Simulation summary

Formula & Symmetry & System & Functional & Total energy with respect to the P4̄m2 configuration with 44% unlike-atom pairs [meV atom⁻¹] \\
\hline
Ga₂AlAs₃ & P4̄m2 & P4̄m2 site ordering, fraction of unlike pairs = 22% & PBEsol & -1.044 \\